DFT results

Q: What does HSE06 on r2SCAN geometries give for GaAlAs2 (P-4m2) with S on 3.12% of the As sites (6.8×10²⁰ cm⁻³) (ordered alloy, periodic array of neutral dopants, at the undoped r2SCAN lattice, no spin-orbit coupling) (remark: this method missed its lab check)?
A: The m_opt,∥c (undoped host, RBA, matched electron concentration) is 0.368 mₑ and the m*_opt ⊥ c (undoped host, rigid bands, same n) is 0.307 mₑ.